compound; symmetry; system; functional; remark; result
an isolated pair of neutral As and La atoms; -; lowest electronic state found, relative to the separate atoms; scalar-relativistic ωB97M-V; not checked against measurements; "interaction energy at a separation of 0.7 Å 882.7 eV; interaction energy at a separation of 0.8 Å 530.5 eV; interaction energy at a separation of 0.9 Å 330.0 eV; interaction energy at a separation of 1 Å 214.7 eV; interaction energy at a separation of 1.1 Å 143.9 eV; interaction energy at a separation of 1.2 Å 97.37 eV"
bare Rh(111); -; "N atom (in C2H6NSi; bonded to 2 C and Si) of reacted SiH3(NMe2) (split into C2H6NSi (on Rh) and 3 × H (on Rh)), coverage 1.01 per nm²"; r2SCAN+rVV10; other products may be lower; "d(N–C) 1.45 Å; d(N–Si) 1.69 Å; height above the topmost non-hydrogen atom of the adsorbate-free surface 3.4 Å"
pristine W(110); -; O atom (bonded to 3 W of the surface) of reacted acetic acid (split into C2H4O (on W) and O (on W)), coverage 0.88 per nm²; r2SCAN ΔSCF on r2SCAN+rVV10 geometries; "not checked against measurements; other products may be lower"; "chemical shift of the oxygen 1s binding energy relative to oxygen bonded to carbon in AcOH vapour, corrected by adding the work function of the adsorbate-free surface -2.81 eV; initial-state contribution to the oxygen 1s chemical shift from oxygen bonded to carbon in AcOH vapour, corrected by adding the adsorbate-free substrate's work function 1.72 eV; final-state term of ΔBE(O 1s) vs. O bonded to C in gas-phase AcOH, after adding the work function Φ of the adsorbate-free surface -4.53 eV"
gaseous In(EtCp)Me⁺; -; cation of: (ethylcyclopentadienyl)(methyl)indium; ωB97M-V//ωB97X-D3(BJ); -; lowest-energy spin multiplicity 1
reaction Al(CH3CH(CH2)CH3)(Me-amd)* → Al(Me-amd)* + CH3CH(CH2)CH3* on Al-terminated θ-CuAl2(001); -; Me-amd: N,N'-dimethylacetamidinate; harmonic transition-state theory on r2SCAN+rVV10//rev-vdW-DF2; the same calculation in rev-vdW-DF2 missed its lab check on barriers; "log10 k_fwd (s⁻¹) at 200 °C 3.6; log10 k_fwd (s⁻¹) at 300 °C 5.1; log10 k_fwd (s⁻¹) at 400 °C 6.2; log10 of the reverse reaction rate per site in s⁻¹ at unit coverages and 300 °C 10.1"
the aqueous equilibrium [WO2(C2H3O2)(OH)2(H2O)]⁻ ⇌ [WO2(C2H3O2)(OH)3]²⁻ + H⁺; -; ligand, in any protonation state: acetate; DLPNO-CCSD(T)/CBS//B3LYP-D4 plus ωB97M-V/SMD solvation with no outer waters and a literature proton hydration energy; "the same calculation in ωB97M-V/SMD missed its lab check; the method's mean absolute error on like measurements is 4.4 log units"; acidity constant pK_a at 25 °C 12.9
Li + Rh system (two neutral atoms in free space); -; lowest electronic state found, spin-unrestricted; scalar-relativistic Hartree-Fock; unlike r2SCAN's; "net unpaired electron count at an internuclear distance of 1.3 Å 2; net unpaired electron count at an internuclear distance of 1.4 Å 2"
ordered Hf0.5Zr0.5O2; Pc, #7; N_O, polar orthorhombic phase, Hf and Zr in alternate (001) planes, charge 0, spin 1/2, on the O site with 2 Hf and 1 Zr at a mean 2.11 Å, about C1 symmetry, nucleus: Hf with 1 N at 2.10 Å and 6 O at 2.11 to 2.24 Å, 2.1 Å from the atom with the most spin; PBEsol on HSE06 geometries; "this charge is never the stable one; the isotropic part lacks core polarization"; "isotropic hyperfine coupling constant of ¹⁷⁷Hf -21.9 MHz; ¹⁷⁷Hf anisotropic hyperfine parameter b (A∥ = a + 2b) 0.46 MHz"
bare Ru(0001) surface; -; "reaction [C5H9O2]* + HfCl4 → Cl* + [C5H9O2]HfCl3* at a full inhibitor layer of pivalic acid (bound by tBuCOOH → C5H9O2* + ½ H2; 3.8 per nm²), 1.57 nm² cell"; rev-vdW-DF2//r2SCAN+rVV10; "not checked against measurements; a product has no bond to the surface, and might desorb"; ΔE_rxn (separated reactants → adsorbed products) -1.62 eV
ZnGaInO4; P2/m, #10; Zn_Ga-Zn_Ga associate, Ga and Zn ordered in rows, charge +1, spin 3/2, about Cs symmetry, nucleus: Zn with 5 O at 1.96 to 2.07 Å, part of the defect, 2.0 Å from the atom with the most spin; PBEsol on HSE06 geometries; a mean over unlike nuclei or directions; "quadrupole coupling constant of ⁶⁷Zn 3.33 MHz; atomic spin population (Voronoi partitioning) 0.089 electrons"
gaseous AsH2(SH); -; -; PBE0-D3(BJ); -; "electric dipole moment 1.04 D; HOMO eigenvalue -7.33 eV; theoretical HOMO–LUMO gap 6.34 eV; zero point energy 65.5 kJ/mol; standard molar entropy at 298 K 282 J/(mol K); harmonic wavenumber of the strongest infrared band 2189 cm^-1"
zinc blende Ge0.5Si0.5; -; Au_Ge, ordered model, charge -1, no free-carrier scattering, 1e20 defects/cm³; r2SCAN + T-matrix and Boltzmann transport; "this method missed its lab check on dopants that give free carriers; rough, as its electronic state depends on the k-points; the real, disordered material conducts heat much less well; sensitive to a small gap between the defect's levels"; "average rate of phonon scattering by defects at 0.5 THz 0.21 ns⁻¹; average rate of phonon scattering by defects at 1 THz 6.2 ns⁻¹; average rate of phonon scattering by defects at 1.5 THz 170 ns⁻¹; average rate of phonon scattering by defects at 2 THz 280 ns⁻¹; average rate of phonon scattering by defects at 3 THz 100 ns⁻¹; average rate of phonon scattering by defects at 4 THz 80 ns⁻¹"
Si dangling bond with threefold C back-bonding near the nitrided SiO2/4H-SiC interfaces on the polar c-plane faces; -; 0.7 Å into the 4H-SiC from interface 1, the Si face, (0001), of 4H-SiC against nitrided SiO2; DFT-r2SCAN; "one site in one model; shallow levels aren't counted"; "stable charge state q at EF = EV (4H-SiC) 1 e; stable charge state for EF at the 4H-SiC conduction band minimum -1 e"
gaseous WH3⁺; -; quintet, rearranged, cation of: tungsten trihydride; ωB97X-D3(BJ); a ground state's spin is unsure; zero-point vibrational energy (ZPVE) 0.551 eV
wurtzite GaN doped with 33.3% Sc on the cation sites; -; (0001) film at 0% biaxial strain, one quasi-random Ga32Sc16N48 cell, lowest unconstrained path found for polarization reversal in 48 formula units; r2SCAN+rVV10; -; "VTS per cation 24.72 Å3; transition-state c/a ratio 1.590; theoretical Eg (at the transition state) 2.61 eV"
gas-phase dissociative ionization e⁻ + SiMe2(iPr) → SiMe(iPr) + CH3⁺ + 2 e⁻; -; -; r2SCAN-D4//ωB97X-D3(BJ); not checked against measurements; thermodynamic threshold energy at 0 K 12.97 eV